Simulation summary

crystal & space group & case & method & surface energy [J/m²] \\
\hline
ZrRh (100) & Pnma & top layer Rh, then Zr & r²SCAN & 1.97 \\
YbMo6S8 & R-3 & (10-11) surface, ending in half a plane of Yb over S & r²SCAN & 0.57 \\
Bi$_{3}$GaS$_{6}$ (110) & Cmc2$_{1}$ & top layer S, then Bi, S and S & r2SCAN+rVV10 & 0.43 \\
CuCd$_{2}$InS$_{4}$ (001) & I$\bar{4}$2m & top layer half a layer of Cd, then 2 S & r²SCAN & 0.69 \\
CuAu-I GaAlAs$_{2}$ (001) & - & top layer half a layer of Ga, then As & r²SCAN & 0.95 \\
Nb$_{4}$AlC$_{3}$ MAX phase (10$\bar{1}$0) & - & top layer Nb$_{2}$AlC$_{2}$, then Nb$_{4}$C$_{2}$ & r²SCAN & 2.84 \\
LaPdCd2 & Cmcm & (001) surface, ending in Cd over LaPd & r²SCAN & 1.04 \\
YPdSi & Pmmn & (001) surface, ending in Pd over Si & r²SCAN & 1.65 \\
BaMoO$_{3}$(SeO$_{3}$) & P2$_{1}$/c & (11$\bar{1}$) slab, top layer O, then BaOSe and O & r²SCAN & 0.35 \\
MgPtAu$_{2}$O$_{4}$ (11$\bar{1}$) & P2/m & top layer 2 O, then MgPtAu$_{2}$ & r²SCAN & 1.03 \\
Heusler ScPd$_{2}$In (110) & Fm$\bar{3}$m & top layer ScPd$_{2}$In, then ScPd$_{2}$In & r²SCAN & 1.26 \\
rock-salt HfN & Fm-3m & (111) surface, ending in half a plane of Hf over N & r²SCAN & 2.80 \\
NaGdSe$_{2}$ (10$\bar{1}$4) & R$\bar{3}$m & top layer NaGdSe$_{2}$, then NaGdSe$_{2}$ & r2SCAN+rVV10 & 0.55 \\
Ba2CaCu2HgO6 & P4/mmm & (103) surface, ending in O over O and Ba & r²SCAN & 0.86 \\
TlGdTe$_{2}$ (0001) & R$\bar{3}$m & top layer half a layer of Tl, then Te & r2SCAN+rVV10 & 0.32 \\
Fe$_{3}$AlSi$_{2}$ (103) & P4/mmm & top layer Fe$_{3}$AlSi$_{2}$, then Fe$_{3}$AlSi$_{2}$ & r²SCAN & 2.45 \\
Cs2IrCl6 & Fm-3m & (111) surface, ending in Cs over 3 Cl & r2SCAN+rVV10 & 0.18 \\
CaRuO$_{4}$ (111) & Pbcn & top layer half a layer of O, then O, half a layer of O and 2 O & r²SCAN & 0.48 \\
KNOF2 & Pnma & (210) surface, ending in F over N & r²SCAN & 0.17 \\
parakeldyshite (Na$_{2}$ZrSi$_{2}$O$_{7}$) & P$\bar{1}$ & (011) slab, top layer Na, then O & r²SCAN & 1.40 \\
Mg9InBi2 & P4/mmm & (113) surface, ending in Mg9InBi2 over Mg9InBi2 & r²SCAN & 0.51 \\
β′-Mg$_{9}$Si$_{5}$ (10$\bar{1}$0) & - & top layer 2 Mg, then Mg$_{3}$Si$_{3}$ & r²SCAN & 1.10 \\
Ca$_{2}$RhNbO$_{6}$ (010) & P2$_{1}$/c & top layer 2 O, then Ca & r²SCAN & 1.60 \\
germanium diselenide (100) & Fdd2 & top layer half a layer of Ge, then Se & r2SCAN+rVV10 & 0.52 \\